| crystal | symmetry | case | method | remark | result |
|---|---|---|---|---|---|
| W | Im-3m, cubic | hop of a single Cu impurity into an adjacent W vacancy, migration path of 2.74 Å, initial-to-final site vector (0.5, 0.5, 0.5) in crystal coordinates | RPBE + a wind-force scattering model | the same calculation in r2SCAN missed its lab check; its sign is often wrong in transition metals | electron-wind coefficient K, the wind's effective charge times the resistivity (negative if pushed along the electron flow) (current along the jump) -78 μΩ cm |
| Pt2Al3 | P-3m1 | jump of one host Al atom into a neighboring Al vacancy, 2.87 Å jump with fractional vector 0.33, 0.67, -0.29, from the 2d Al site to an equivalent one | PBEsol + a wind-force scattering model | the same calculation in r2SCAN missed its lab check; its sign is often wrong in transition metals | electron-wind coefficient K, the wind's effective charge times the resistivity (negative if pushed along the electron flow) (current along the jump) -72 μΩ cm |
| ZrSi2 | Cmcm | jump of one host Si atom into a neighboring Si vacancy, 3.47 Å jump with fractional vector 0, 0.2, -0.5, from the 4c Si site whose nearest neighbor is Si at 2.39 Å to the 4c Si site whose nearest neighbor is Si at 2.60 Å | LAK + a wind-force scattering model | the same calculation in r2SCAN missed its lab check; the scattering model may not suit this case; its sign is often wrong in transition metals | electron-wind coefficient K, the wind's effective charge times the resistivity (negative if pushed along the electron flow) (current along the jump) -33 μΩ cm |
| HfAl | Cmcm | jump of one host Hf atom into a neighboring Hf vacancy, 3.28 Å jump with fractional vector 0.5, 0.17, 0.5 | RPBE + a wind-force scattering model | the same calculation in r2SCAN missed its lab check; its sign is often wrong in transition metals | electron-wind coefficient K, the wind's effective charge times the resistivity (negative if pushed along the electron flow) (current along the jump) 64 μΩ cm |
| Al2Ti | Cmmm, orthorhombic | jump of one matrix aluminum atom into an adjacent vacant aluminum site, 2b → 2d atomic hop of 2.8 Å on the aluminum sublattice, vector (0.5, 0, 0.5) in the a, b, c basis, axes chosen so that a < b | LAK + a wind-force scattering model | the same calculation in r2SCAN missed its lab check; the scattering model may not suit this case; its sign is often wrong in transition metals | electron-wind coefficient K, the wind's effective charge times the resistivity (negative if pushed along the electron flow) (current along the jump) -117 μΩ cm |
| Ru | P63/mmc | jump of one solute Pt atom into a neighboring Ru vacancy, 2.64 Å jump with fractional vector 0.33, 0.67, 0.5 | r2SCAN + a wind-force scattering model | this method missed its lab check; its sign is often wrong in transition metals | electron-wind coefficient K, the wind's effective charge times the resistivity (negative if pushed along the electron flow) (current along the jump) 25 μΩ cm; electron-wind coefficient K, the wind's effective charge times the resistivity (negative if pushed along the electron flow) (current along c) 13 μΩ cm; electron-wind coefficient K, the wind's effective charge times the resistivity (negative if pushed along the electron flow) (current across c) 49 μΩ cm |
| CuAl | C2/m, monoclinic | jump of one matrix copper atom into an adjacent vacant copper site, 2.54 Å hop from Wyckoff site 2a to the Wyckoff 4i site of Cu with shortest bond 2.38 Å (to Al), jump vector (0.26, 0, 0.24) in fractional coordinates, cell angle β = 125° | LAK + a wind-force scattering model | the same calculation in r2SCAN missed its lab check | electron-wind coefficient K, the wind's effective charge times the resistivity (negative if pushed along the electron flow) (current along the jump) -86 μΩ cm |
| Ag | Fm-3m | jump of one solute Ru atom into a neighboring Ag vacancy, 2.9 Å jump with fractional vector 0, 0.5, 0.5 | PBEsol + a wind-force scattering model | the same calculation in r2SCAN missed its lab check; the functionals differ widely; not relaxed in its magnetic state | electron-wind coefficient K, the wind's effective charge times the resistivity (negative if pushed along the electron flow) (current along the jump) -752 μΩ cm |